Simulation summary

With r2SCAN+U, we obtain for tetragonal Rb2MnCl2F2 (space group I4/mmm) a hole effective mass m_h* in the (001) plane of 15 m₀ and a hole mass parallel to the c-axis of 5.5 m₀.
With r2SCAN+rVV10, we obtain for monoclinic AgCdInSe3 (space group Cm) a b-axis hole effective mass of 0.22 m₀, a hole mass parallel to the c-axis of 1.4 m₀ and a m_h* normal to the bc plane of 30 m₀.
With r2SCAN+rVV10, we obtain for monoclinic C4S6 (space group P2_1/c) a hole mass 19° off [101] of 1.3 m₀, a b-axis hole effective mass of 3.0 m₀ and a hole mass 15° off [10−1] of 5.8 m₀.
Calculations on trigonal TlCaAsCl6 (space group P312) with r2SCAN+rVV10 yield a hole effective mass m_h* in the (001) plane of 1.2 m₀ and a hole mass parallel to the c-axis of 1.2 m₀.
With r2SCAN+rVV10, we obtain for orthorhombic LuTeBr (space group Pmmn) a m*_h,a of 0.22 m₀, a b-axis hole effective mass of 0.52 m₀ and a hole mass parallel to the c-axis of 17 m₀.
Calculations on MnAl2Se3S (space group P1) with r²SCAN yield a hole mass 15° off [1−1−1] of 1.4 m₀, a hole mass 22° off [110] of 4.0 m₀ and a hole mass 13° off [101] of 6.9 m₀.
Calculations on hexagonal TiH2I3 (space group P6_3/mmc) with r2SCAN+U+rVV10 yield a hole effective mass m_h* in the (001) plane of 6.1 m₀ and a hole mass parallel to the c-axis of 1.5 m₀.
Calculations on LiF3 (space group R-3m) with r²SCAN yield a hole effective mass m_h* in the (001) plane of 7.4 m₀ and a hole mass parallel to the c-axis of 2.6 m₀.
With r²SCAN, we obtain for type-d potassium copper fluoride a hole effective mass m_h* in the (001) plane of 2.4 m₀ and a hole mass parallel to the c-axis of 5.1 m₀.
With r2SCAN+rVV10, we obtain for tetragonal Cs2ZrI5Br (space group I4mm) a hole effective mass m_h* in the (001) plane of 1.1 m₀ and a hole mass parallel to the c-axis of 1.2 m₀.
With r2SCAN+rVV10, we obtain for rhombohedral Cs3Tb2Br9 (space group R-3c) a hole effective mass m_h* in the (001) plane of 1.8 m₀ and a hole mass parallel to the c-axis of 2.4 m₀.
Calculations on monoclinic RbAlThS4 (space group P2_1/m) with r2SCAN+rVV10 yield a b-axis hole effective mass of 0.27 m₀, a m*_h,a of 2.6 m₀ and a hole effective mass perpendicular to the ab plane of 20 m₀.
With r²SCAN, we obtain for monoclinic strontium copper tungstate (Sr2CuWO6) (space group C2/m) a hole effective mass at 3° from the normal to the bc plane of 0.97 m₀, a b-axis hole effective mass of 6.2 m₀ and a hole eff. mass (3° from c) of 6.5 m₀.
With r2SCAN+rVV10, we obtain for monoclinic Na2Y3AgSe6 (space group C2/m) a hole mass 13° off [10−1] of 0.52 m₀, a hole mass 13° off [101] of 0.90 m₀ and a b-axis hole effective mass of 0.93 m₀.
With r²SCAN, we obtain for triclinic ordered Ge0.4375Si0.5625 (space group P1) a b-axis hole effective mass of 0.16 m₀, a m*_h,a of 0.30 m₀ and a hole mass parallel to the c-axis of 0.68 m₀.
With r2SCAN+rVV10, we obtain for tetragonal Zr(IO3)4 (space group P4/n) a hole effective mass m_h* in the (001) plane of 12 m₀ and a hole mass parallel to the c-axis of 2.9 m₀.
Calculations on VSeI (space group I-4m2) with r2SCAN+rVV10 yield a hole effective mass m_h* in the (001) plane of 5.5 m₀.
With r2SCAN+rVV10, we obtain for monoclinic Na5TlBr6 (space group C2/m) a hole mass 4° off [101] of 1.0 m₀, a b-axis hole effective mass of 4.0 m₀ and a hole mass 4° off [10−1] of 7.9 m₀.
With r2SCAN+rVV10, we obtain for orthorhombic BaCuPuTe3 (space group Cmcm) a hole mass parallel to the c-axis of 0.34 m₀ and a m*_h,a of 1.0 m₀.
Calculations on rhombohedral calcium cyanate (CaC2O2N2) (space group R3c) with r²SCAN yield a hole effective mass m_h* in the (001) plane of 25 m₀ and a hole mass parallel to the c-axis of 1.3 m₀.
Calculations on CuInVO5 (space group P21/c) with r²SCAN yield a b-axis hole effective mass of 4.5 m₀.
With r2SCAN+U, we obtain for rhombohedral manganese titanate (MnTiO3) (space group R3c) a hole effective mass m_h* in the (001) plane of 8.8 m₀ and a hole mass parallel to the c-axis of 4.1 m₀.
With r²SCAN, we obtain for orthorhombic LiPuHfS4 (space group Imma) a m*_h,a of 3.8 m₀, a hole mass parallel to the c-axis of 6.6 m₀ and a b-axis hole effective mass of 11 m₀.
Calculations on orthorhombic K2AgAuO4 (space group Amm2) with r²SCAN yield a m*_h,a of 1.2 m₀, a hole mass parallel to the c-axis of 6.4 m₀ and a b-axis hole effective mass of 20 m₀.
Calculations on monoclinic Na3Cu(NO3)(P2O7)·3H2O (space group P2_1/m) with r²SCAN yield a b-axis hole effective mass of 17 m₀ and a hole eff. mass (7° from c) of 20 m₀.
With r2SCAN+rVV10, we obtain for orthorhombic BaH2I (space group Fmmm) a hole mass parallel to the c-axis of 0.45 m₀, a b-axis hole effective mass of 3.0 m₀ and a m*_h,a of 3.1 m₀.
Calculations on Pb2VO2F5 (space group P-1) with r²SCAN yield a hole mass 16° off [1−1−1] of 2.0 m₀, a hole mass 13° off [110] of 2.4 m₀ and a hole mass 13° off [101] of 8.7 m₀.
With r2SCAN+rVV10, we obtain for monoclinic Rb2Ag2BaCl6 (space group C2/m) a b-axis hole effective mass of 1.8 m₀, a hole band mass in a direction inclined at 20° to [100] of 3.0 m₀ and an effective mass of holes at 20° to the ab-plane normal of 12 m₀.
Calculations on monoclinic Bi2AlTe2BrCl4 (space group C2/c) with r2SCAN+rVV10 yield a b-axis hole effective mass of 0.51 m₀ and a hole mass parallel to the c-axis of 0.89 m₀.
With r²SCAN, we obtain for tetragonal Na2NbO3F (space group P4/nmm) a hole effective mass m_h* in the (001) plane of 1.1 m₀.
With r²SCAN, we obtain for monoclinic HfTaO3N (space group P2_1) a b-axis hole effective mass of 1.2 m₀, an effective mass of holes at 6° to the ab-plane normal of 2.5 m₀ and a hole band mass in a direction inclined at 6° to [100] of 3.0 m₀.
Calculations on monoclinic K3AgCo2F9 (space group C2/m) with r2SCAN+U yield a hole mass 6° off [10−1] of 6.7 m₀, a b-axis hole effective mass of 18 m₀ and a hole mass 14° off [101] of 21 m₀.